Simulation summary

crystal  space group  system  functional  remark  result  experimental value
NiMoTi2  P4/mmm, tetragonal  -  MACE-MPA-0 (machine-learned potential)  -  elastic constant C44 35.47 GPa; Poisson's ratio (Hill average) 0.360; longitudinal speed of sound in a polycrystal 5.268 km/s; transverse speed of sound in a polycrystal 2.467 km/s; elastic Debye temperature 336.5 K  -
Ag  Fm-3m  -  PBE  -  elastic constant C44 41.62 GPa; Poisson's ratio (Hill average) 0.364; longitudinal speed of sound in a polycrystal 3.578 km/s; transverse speed of sound in a polycrystal 1.653 km/s; elastic Debye temperature 212.3 K  C44 = 44.8 GPa (single crystal, 293 K, ultrasonic), Poisson's ratio = 0.38 (298 K), longitudinal speed of sound = 3.6 km/s (approximate), transverse speed of sound = 1.61 km/s (isotropic), Debye temperature = 210 K (fcc, at T near the Debye temperature, x-ray diffraction)
4H-Ge  -  initial space group P63/mmc  GFN1-xTB (tight binding)  -  elastic constant C44 27.79 GPa; Poisson's ratio (Hill average) 0.311; Vickers hardness (empirical estimate) 4.560 GPa; longitudinal speed of sound in a polycrystal 4.713 km/s; transverse speed of sound in a polycrystal 2.470 km/s; elastic Debye temperature 283.7 K  Ge (Fd-3m): Poisson's ratio = 0.28, microindentation hardness = 800 kgf/mm² (single crystal), longitudinal speed of sound = 5400 m/s (low frequency), transverse speed of sound = 3.26 km/s; Ge (diamond, Fd-3m): Debye temperature = 378 K (0 K)
PbInAg6  P4/mmm, tetragonal  -  PET-OMAD-S (machine-learned potential)  -  elastic constant C44 24.22 GPa; Poisson's ratio (Hill average) 0.401; longitudinal speed of sound in a polycrystal 3.196 km/s; transverse speed of sound in a polycrystal 1.302 km/s; elastic Debye temperature 165.8 K  -
AlInTe2  R-3m, rhombohedral  -  SevenNet-l3i5 (machine-learned potential)  -  elastic constant C44 16.31 GPa; Poisson's ratio (Hill average) 0.313; longitudinal speed of sound in a polycrystal 2.994 km/s; transverse speed of sound in a polycrystal 1.561 km/s; elastic Debye temperature 168.6 K  -
Ge9Si  R3m  -  SevenNet-0 (machine-learned potential)  -  elastic constant C44 15.72 GPa; Poisson's ratio (Hill average) 0.354; Vickers hardness (empirical estimate) 2.401 GPa; longitudinal speed of sound in a polycrystal 3.808 km/s; transverse speed of sound in a polycrystal 1.808 km/s; elastic Debye temperature 212.1 K  -
HfBe12  I4/mmm, tetragonal  -  PET-OMat-S (machine-learned potential)  -  elastic constant C44 122.7 GPa; Poisson's ratio (Hill average) 0.105; longitudinal speed of sound in a polycrystal 8.492 km/s; transverse speed of sound in a polycrystal 5.642 km/s; elastic Debye temperature 884.1 K  -
In7P2As5  R3m, rhombohedral  -  GFN1-xTB (tight binding)  -  elastic constant C44 13.57 GPa; Poisson's ratio (Hill average) 0.369; Vickers hardness (empirical estimate) 2.449 GPa; longitudinal speed of sound in a polycrystal 3.830 km/s; transverse speed of sound in a polycrystal 1.744 km/s; elastic Debye temperature 193.7 K  -
Ga2AlP3  P3m1, trigonal  at the lattice parameters of AlGa2As3  MACE-MPA-0 (machine-learned potential)  -  elastic constant C44 34.57 GPa; Poisson's ratio (Hill average) 0.187; longitudinal speed of sound in a polycrystal 5.691 km/s; transverse speed of sound in a polycrystal 3.532 km/s; elastic Debye temperature 404.5 K  -
Co3Ru3TiTa  P4mm, tetragonal  -  PET-OMat-S (machine-learned potential)  -  elastic constant C44 135.6 GPa; Poisson's ratio (Hill average) 0.316; longitudinal speed of sound in a polycrystal 5.570 km/s; transverse speed of sound in a polycrystal 2.891 km/s; elastic Debye temperature 407.7 K  -
CaF2-type Al2Pt  -  -  PBEsol  -  elastic constant C44 45.93 GPa  -
Be2SbI  P3m1, trigonal  -  LDA  doubtful  elastic constant C44 12.26 GPa; Poisson's ratio (Hill average) 0.249  -